## alpha-Al2O3 (space group R-3c), Zn on Al's site, charge +1, spin 1, about C3 symmetry, nucleus: Al with 6 O at 1.84 to 1.99 Å, 1.99 Å from the atom with the most spin
r²SCAN on HSE06 geometries results
²⁷Al quadrupolar coupling constant: 3.81 MHz
site spin magnetisation (Voronoi-cell integration): -0.006 electrons